Calculated properties

At the HSE06+D3 level, Cu2ZnGeSe2S2 (space group C2) shows an E<sub>f</sub> of -0.51 eV atom⁻¹.
At the r2SCAN meta-GGA level, BaNb<sub>8</sub>O<sub>14</sub> (space group Pbam) shows an E<sub>f</sub> of -2.78 eV atom⁻¹.
According to r2SCAN meta-GGA, NbNi<sub>5</sub>Cu<sub>2</sub> (space group I4/mmm) has an E<sub>f</sub> of -0.11 eV atom⁻¹.
At the r²SCAN+rVV10 level, Rh<sub>3</sub>Pb<sub>2</sub>S<sub>2</sub> (space group C2/m) shows an E<sub>f</sub> of -0.42 eV atom⁻¹.
At the HSE06 hybrid DFT level, BiInTe (space group P2<sub>1</sub>/m) shows an E<sub>f</sub> of -0.30 eV atom⁻¹.
According to r²SCAN+rVV10, Sr6Sb3O (space group Cmc21) has an E<sub>f</sub> of -1.47 eV atom⁻¹.
At the r2SCAN meta-GGA level, Hf2ZrSb (space group Cmcm) (no spin) shows an E<sub>f</sub> of -0.38 eV atom⁻¹.
At the r2SCAN meta-GGA level, Ca<sub>5</sub>Ge<sub>3</sub> (space group I4/mcm) shows an E<sub>f</sub> of -0.73 eV atom⁻¹.
According to r2SCAN meta-GGA, LaEr2Si4 (space group Immm) has an E<sub>f</sub> of -0.83 eV atom⁻¹.
At the r2SCAN meta-GGA level, double perovskite LiLa<sub>2</sub>NbO<sub>6</sub> shows an E<sub>f</sub> of -3.32 eV atom⁻¹.
According to r2SCAN meta-GGA, Ba<sub>6</sub>IrPd<sub>2</sub> (space group Pnnm) has an E<sub>f</sub> of -0.37 eV atom⁻¹.
At the r²SCAN+U level, ludwigite-type Cu<sub>2</sub>GaO<sub>2</sub>(BO<sub>3</sub>) shows an E<sub>f</sub> of -1.71 eV atom⁻¹.
At the HSEsol level, BaZnS2 (space group Pnma) shows an E<sub>f</sub> of -1.64 eV atom⁻¹.
According to r2SCAN meta-GGA, HoFeCo (space group Imma) has an E<sub>f</sub> of -0.14 eV atom⁻¹.
According to vdW-DF-cx, Ruddlesden-Popper Ba<sub>2</sub>RuO<sub>4</sub> has an E<sub>f</sub> of -2.22 eV atom⁻¹.
According to HSEsol, MgZn<sub>4</sub>Te<sub>5</sub> (space group I-4) has an E<sub>f</sub> of -0.66 eV atom⁻¹.
At the r2SCAN meta-GGA level, La<sub>2</sub>SnO<sub>5</sub> (space group Pnma) shows an E<sub>f</sub> of -3.04 eV atom⁻¹.
According to r2SCAN meta-GGA, Sr4Ti3O10 (space group I4/mmm) has an E<sub>f</sub> of -3.41 eV atom⁻¹.
At the r2SCAN meta-GGA level, TaNbO<sub>2</sub>N<sub>2</sub> (space group P2<sub>1</sub>) shows an E<sub>f</sub> of -2.08 eV atom⁻¹.
At the r2SCAN meta-GGA level, ScCo<sub>3</sub>C (space group Pm-3m) shows an E<sub>f</sub> of -0.17 eV atom⁻¹.
At the r²SCAN+rVV10 level, PbY<sub>2</sub>Te<sub>4</sub> (space group P2/m) shows an E<sub>f</sub> of -1.31 eV atom⁻¹.
According to r2SCAN meta-GGA, Sr<sub>4</sub>Al<sub>6</sub>O<sub>12</sub>Se (space group I-43m) has an E<sub>f</sub> of -3.24 eV atom⁻¹.
At the r2SCAN meta-GGA level, thorium monoxide (ThO) (space group Fm-3m) shows an E<sub>f</sub> of -2.81 eV atom⁻¹.
According to r2SCAN meta-GGA, NbNi<sub>15</sub>Al<sub>4</sub> (space group P4/mmm) has an E<sub>f</sub> of -0.40 eV atom⁻¹.
At the r2SCAN meta-GGA level, Na<sub>5</sub>Pb (space group C2/m) shows an E<sub>f</sub> of -0.13 eV atom⁻¹.
At the r2SCAN meta-GGA level, Ti5Al2Sn (space group Fmmm) shows an E<sub>f</sub> of -0.37 eV atom⁻¹.
According to r²SCAN+rVV10, KPb<sub>4</sub>S<sub>5</sub> (space group I4/m) has an E<sub>f</sub> of -0.73 eV atom⁻¹.
According to r2SCAN meta-GGA, Cd<sub>2</sub>BeTe<sub>3</sub> (space group Cmc2<sub>1</sub>) has an E<sub>f</sub> of -0.52 eV atom⁻¹.
According to r²SCAN+rVV10, ZrGeSb (space group P4/nmm) has an E<sub>f</sub> of -0.68 eV atom⁻¹.
According to r2SCAN meta-GGA, Hg<sub>3</sub>Tl<sub>3</sub>S (space group P2<sub>1</sub>/m) has an E<sub>f</sub> of -0.17 eV atom⁻¹.
According to r2SCAN meta-GGA, Sc3Mg13 (space group Amm2) has an E<sub>f</sub> of -0.02 eV atom⁻¹.
At the r²SCANh level, chalcopyrite BeSiAs<sub>2</sub> shows an E<sub>f</sub> of -0.31 eV atom⁻¹.